Crystal & Symmetry & System & Functional & Remark & Result & expt. \\
\hline
Na$_2$CAs$_2$ & I4/mmm & - & HSE & - & calculated smallest direct gap 1.377 eV; median energy of the optical transitions 2.790 eV & - \\
Rb4Mg2SnSi & Amm2 & - & mBEEF & - & calculated smallest direct gap 0.715 eV & - \\
InAlAs2 & P3m1 & - & HSE & - & calculated smallest direct gap 1.373 eV & - \\
KSbN$_2$ & Fd-3m & - & HSE & - & calculated smallest direct gap 1.483 eV; median energy of the optical transitions 6.859 eV & - \\
In$_2$O$_3$ & C2/m & under biaxial strain of +3% in the (001) plane & GGA-PBEsol & - & calculated smallest direct gap 0.693 eV & unstrained In2O3 (Ia-3): band gap = 2.6 eV \\
Zn$_2$BaSi$_2$O$_7$ & Cmcm & +3% shear deformation between [100] and [001] & r²SCAN & - & calculated smallest direct gap 4.141 eV & - \\
Ba3SrNb2O9 & P-3m1 & +2.25% shear strain between [0001] and [11-20] & HSE & - & calculated smallest direct gap 4.484 eV & - \\
W2Mo2Se3Te5 & P3m1 & - & HSEsol & - & calculated smallest direct gap 1.153 eV & - \\
ScY$_4$LaO$_9$ & Cm & - & HSE & - & calculated smallest direct gap 5.376 eV & - \\
chalcopyrite CuGaTe2 & I-42d & - & HSE & - & calculated smallest direct gap 1.315 eV & band gap = 1.24 eV (300 K, p-type) \\
CF3I & Cmce & at 0.5 GPa & HSE06+D3(BJ) & - & calculated smallest direct gap 4.746 eV; hole mass (harmonic mean over directions) 1.674 m_e & - \\
Cs2La2TeSe3 & P3m1 & - & GW (G₀W₀@HSE06) & - & calculated smallest direct gap 3.389 eV & - \\
HfSi$_5$N$_8$ & I-4 & - & LDA (VWN) & - & calculated smallest direct gap 3.413 eV & - \\
C$_{10}$H$_{10}$F$_6$ClN$_2$P & C2/m & +1.5% shear deformation between [100] and [010] & DD-RSH-CAM & doubtful: the differences between the cells may be largely numerical noise or rounding & calculated smallest direct gap 7.641 eV & - \\
ordered Sc$_{0.6}$Ga$_{0.4}$N & I-4m2 & (001) biaxial strain, ε$_∥$ = -3.6%, ε$_⊥$ = 0 & HSE & - & calculated smallest direct gap 3.044 eV & - \\
chalcopyrite ZnGeAs$_2$ & I-42d & at a pressure of 2 GPa & vdW-DF-C09 & doubtful: the gap is so narrow that the bands may be crossed or inverted & calculated smallest direct gap 0.118 eV & ZnGeAs2 (chalcopyrite, I-42d) at ambient pressure: band gap = 1.15 eV (at Γ) \\
C5H4N2O3Se2 & P-1 & on the lattice of C5H4N2O3S2 & rVV10 & - & calculated smallest direct gap 2.050 eV & - \\
C$_3$H$_{12}$AlN & R3m & keeping the C$_3$H$_{12}$GaN lattice & HSE06+D3(BJ) & - & calculated smallest direct gap 6.811 eV; hole mass (harmonic mean over directions) 3.249 m_e & - \\
Pt$_2$SnS$_3$Se$_3$ & P3m1 & under biaxial strain of -0.8% in the (0001) plane & GW (G₀W₀@PBEsol) & - & calculated smallest direct gap 1.626 eV & - \\
Tl$_2$SeCl$_4$Br$_2$ & I4/mmm & under biaxial strain of +1.5% in the (001) plane & SCAN & - & calculated smallest direct gap 2.779 eV & - \\
ordered Ba$_{0.25}$Sr$_{0.75}$O & Cmmm & - & HSE12 & - & calculated smallest direct gap 4.622 eV; hole mass (harmonic mean over directions) 1.171 m_e & - \\
ScInS2 & P63/mmc & -1% biaxial strain in the (10-10) plane & DD-r2SCANH+SOC & - & calculated smallest direct gap 2.147 eV & - \\
GaBiS & C2/m & - & HSE06+D3 & - & calculated smallest direct gap 0.776 eV & - \\
NOClF$_4$ & I4cm & at a pressure of 1 GPa & PBEsol+D3 & - & calculated smallest direct gap 1.795 eV & - \\